Computed values

Crystal  Case  Theory  Remark  Band position with Morse anharmonic correction [1/cm]
hydroxylated monoclinic HfO2(001), with 7.6 bridging OH per nm²  band of the O-H stretch of hydrogen-bonded OH bonded to two Hf (the highest in wavenumber of 3 such; one mode per cell) at the reacting site before the step O-H* + (O)2HfCl2* → (O)3HfCl* + HCl (earlier: HfCl4 binds at O-H and loses Cl as HCl, then the grafted group loses Cl as HCl to another O-H; one surface proton had also moved), 1.1 nm² cell  r2SCAN+rVV10  such values missed their lab check in r2SCAN+rVV10; rough for a hydrogen-bonded group  3108
β-Si3N4(0001) with surface densities of 6.0 nm⁻² for NH2 and 6.0 nm⁻² for NH  band of the N-H stretch of hydrogen-bonded NH2 bonded to Hf and Si (one mode per cell) at the reacting site before the step N-HfCl3* + N2H4 → N-HfCl2(NHNH2)* + HCl (earlier: HfCl4 binds at N-H and loses Cl as HCl), 1.5 nm² supercell  r2SCAN+rVV10  such values missed their lab check in r2SCAN+rVV10; rough for a hydrogen-bonded group  3144